Simulation summary

## Au4Cr (I4/m)
GGA-PBEsol results
remark: not the ground state
lowest Γ-point phonon frequency excluding acoustic modes (imaginary reported as negative): 73.34 1/cm

## hcp Cd (P6_3/mmc)
MACE-MPA-0 (machine-learned potential) results
lowest Γ-point phonon frequency excluding acoustic modes (imaginary reported as negative): 29.78 1/cm

## Cs4AuBr3 (Cmmm)
r²SCAN results
lowest Γ-point phonon frequency excluding acoustic modes (imaginary reported as negative): 21.76 1/cm

## ScZr2MgN (P4/mmm), +0.8% biaxial strain in the (001) plane
HSE06 results
lowest Γ-point phonon frequency excluding acoustic modes (imaginary reported as negative): 187.7 1/cm

## A15 V3Pt (Pm-3n), uniaxial strain ∥ [110]: +1.5%, transverse dimensions constant
r²SCAN results
lowest Γ-point phonon frequency excluding acoustic modes (imaginary reported as negative): 88.42 1/cm

## CaPdAl6 (P4/mmm)
HSE06 results
lowest Γ-point phonon frequency excluding acoustic modes (imaginary reported as negative): 107.8 1/cm

## alpha-V2O5 (Pmmn)
r2SCAN+D3(BJ) results
lowest Γ-point phonon frequency excluding acoustic modes (imaginary reported as negative): 64.74 1/cm

## CdZn3S3Se (P3m1)
GGA-PBEsol results
lowest Γ-point phonon frequency excluding acoustic modes (imaginary reported as negative): 39.80 1/cm
average ε∞: 6.481
directionally averaged lattice thermal conductivity κL at 300 K: 10.53 W m⁻¹ K⁻¹
phonon thermal conductivity perpendicular to the c-axis at 300 K: 11.55 W m⁻¹ K⁻¹
κL along the c axis at 300 K: 8.489 W m⁻¹ K⁻¹
average lattice thermal conductivity of the isotopically pure crystal at 300 K: 10.99 W m⁻¹ K⁻¹